Computed values

TiAu2 (1 0 1) surface (I4/mmm), 12.7 Å film; vdW-DF2 (remark: doubtful: it includes the strain energy of another functional's geometry); surface energy γ: 1.4 J m⁻²
CaNi2SiAs (1 0 0) surface (I4mm), 4.0 Å film; r²SCAN+rVV10 (remark: doubtful: it includes the strain energy of another functional's geometry); surface energy γ: 1.4 J m⁻²
Sc2InN (Cmcm), (001) surface, 11.2 Å film; HSE12 (remark: doubtful: it includes the strain energy of another functional's geometry); surface energy γ: 1.1 J m⁻²
manganese tetraboride (MnB4) (Pnnm), (0 1 0) face, 8.0 Å film; mBEEF (remark: doubtful: it includes the strain energy of another functional's geometry); surface energy γ: 4.2 J m⁻²
KVSe2 (P63/mmc), (11-20) surface, 6.9 Å film; optPBE-vdW (remark: doubtful: it includes the strain energy of another functional's geometry); surface energy γ: 0.5 J m⁻²
Mg2AgGaSe4 (1 0 0) surface (I-42m), 8.9 Å film; HSE06; surface energy γ: 0.7 J m⁻²
Cr8Rh (1 0 1) surface (I4/mmm), 8.1 Å film; PBEsol; surface energy γ: 3.4 J m⁻²
Y6P5As (0 1 0) surface (C2/m), 17.9 Å film; HSE06 (remark: doubtful: it includes the strain energy of another functional's geometry); surface energy γ: 1.6 J m⁻²